Simulation summary

r²SCAN+U gives LaCo₂AlO₅ in C2/c, #15 (remark: the magnetic order is undecided) a magnetic moment of 0.00 μB/atom.